Computed values

At the GGA-PBEsol level, Co5RhW2 (Amm2) (+3% biaxial strain parallel to (100), zero out-of-plane strain) shows an avg. NN distance r_NN of 2.531 Å, a minimum first-shell coordination distance d_min of W of 2.522 Å and a maximum distance from W to its first-shell neighbors of 2.746 Å.
At the PET-OMat-S (machine-learned potential) level, Al3PAsSb (Cm) shows a θ_D from the mean sound velocity of 371.9 K.
According to r²SCAN, YFeSi (P4/nmm) (remark: doubtful: it includes the strain energy of another functional's geometry) has a ΔH_f of -0.51 eV atom⁻¹.
At the PET-OMat-S (machine-learned potential) level, W3CrCN3 (P3m1) shows a bulk modulus B of 341 GPa.
At the PBE0 level, In2Sc5N7 (C2/m) (C2/m ordering, 48% unlike pairs) shows a theoretical energy band gap of 2.79 eV.
According to GGA-PBE, Y2RhZn (P4/mmm) (-1.5% biaxial strain in the (001) plane) has an a-axis lattice constant of 3.453 Å, a c of 7.133 Å, a density of 6.756 g/cc, an avg. NN distance r_NN of 3.000 Å, a minimum first-shell coordination distance d_min of Y of 2.976 Å and a maximum distance from Y to its first-shell neighbors of 3.732 Å.
According to HSE06@PBE, an isolated sheet of WSeTe has an electron affinity χ of 3.08 eV.
At the optB86b-vdW level, FeB-type HfSi (Pnma) shows a near-Fermi-level density of states (DOS, window half-width ≈ 0.2 eV) of 0.202 states/eV per atom.
At the GGA-PBE level, ordered CuCoAs0.5Sb0.5 (P4mm) (uniaxial strain ε = +0.75% along [110]) shows a near-Fermi-level density of states (DOS, window half-width ≈ 0.2 eV) of 0.759 states/eV per atom, a DOS spin polarization near E_F of 19.73 %, a max. atomic spin moment m_s of 0.270 μ_B, an E_strained − E_unstrained of 0.217 meV/atom and a uniaxial stress (tension positive) of 0.857 GPa.
According to optB88-vdW, tungsten trisulphide (WS3) (Pm-3m) (biaxially strained by +1.5% in the (001) plane) has a cell volume per atom of 26.4 Å³/atom.
According to r²SCAN, ordered Ga0.5Al0.5N (P3m1) (biaxially strained by +1.6% in the (0001) plane) has a m_e* of 0.26 m₀.
According to GGA-PBEsol, Li5TiNAs2 (P4/mmm) (remark: doubtful: the k-mesh, or the interpolation on it, may be too coarse) has a near-Fermi-level density of states (DOS, window half-width ≈ 0.2 eV) of 0.137 states/eV per atom.
At the GGA-PBEsol level, Hf2Sn3O10 (Cmmm) (on the lattice of Ti2Sn3O10) shows a theoretical energy band gap of 2.67 eV.
According to GGA-PBEsol, ZrAl2SrO6 (R32) has a cell volume per atom of 10.2 Å³/atom.
According to MACE-MPA-0 (machine-learned potential), Ru2CsO6 (Fd-3m) has a bulk modulus B of 105 GPa.
According to PBE+D3(BJ), ordered InSe0.5S0.5 (P-6m2) has a ΔH_f of -0.53 eV atom⁻¹.
According to DFT-LDA, Ru4NbTi (F-43m) (in the unit cell of TiNbCo4) has a theoretical energy band gap of 0.00 eV.
At the GGA-PBEsol level, FeBi2ScO6 (R3) (biaxially strained by +1.2% in the (0001) plane) shows a lattice strain perpendicular to the (0001) planes of -1.008 %.
At the r²SCAN level, Al3As2Sb (P3m1) shows a theoretical energy band gap of 1.05 eV.
At the PBE+U level, V2AgLiO6 (C2/c) shows a cell volume per atom of 14.7 Å³/atom.
According to PET-OMAD-S+D3(BJ) (machine-learned potential), SnC7 (P-43m) has a Vickers hardness (empirical model) of 29.96 GPa, a longitudinal sound speed in the polycrystalline material of 10.13 km/s, a transverse wave speed c_T in a polycrystalline solid of 6.085 km/s and a θ_D from the mean sound velocity of 1008 K.
According to GGA-PBEsol, GeSi11 (Cm) (remark: doubtful: it includes the strain energy of another functional's geometry) has a ΔH_f of 0.01 eV atom⁻¹.
At the r²SCAN level, ordered YIn0.5Ga0.5O3 (R3) shows a m_e* of 0.37 m₀.
At the DFT-LDA level, SnSiGe2 (P-4m2) (-3% uniaxial strain along [100]) (remark: without LO-TO splitting) shows a maximum zone-center phonon frequency (no LO-TO splitting) of 380 1/cm.